| Crystal | Case | Method | Result |
|---|---|---|---|
| gaseous SeH(SH)⁺ | doublet, cation of: hydrido(sulfanyl)selenium | ωB97X-D3(BJ) | r(Se-H) (center to ligand) 1.474 Å; d(Se–S) 2.114 Å; angle between the Se–H and Se–S bonds 92 degrees |
| gaseous SeH(NiPr2) | - | PBE0-D3(BJ) | Se-L bond length (L bound through H) 1.485 Å; Se-L bond length (L bound through N) 1.828 Å; q_IAO of the central Se 0.15 e; Bader charge of the central Se atom 0.47 e |
| gaseous SeH(SMe)⁺ | doublet, cation of: hydrido(methanethiolato)selenium | ωB97X-D3(BJ) | r(Se-H) (center to ligand) 1.472 Å; d(Se–S) 2.110 Å; angle between the Se–H and Se–S bonds 92 degrees |
| gaseous SeH(NEt2) | - | PBE0-D3(BJ) | Se-L bond length (L bound through H) 1.487 Å; Se-L bond length (L bound through N) 1.846 Å; q_IAO of the central Se 0.14 e; Bader charge of the central Se atom 0.45 e |
| gaseous SeH(NHMe)⁺ | doublet, cation of: hydrido(methylamido)selenium | ωB97X-D3(BJ) | r(Se-H) (center to ligand) 1.471 Å; d(Se–N) 1.762 Å; angle between the Se–H and Se–N bonds 95 degrees |
| gaseous SeH(NH2) | name: amidohydridoselenium | ωB97X-D3(BJ) | r(Se-H) (center to ligand) 1.476 Å; d(Se–N) 1.840 Å; angle between the Se–H and Se–N bonds 101 degrees |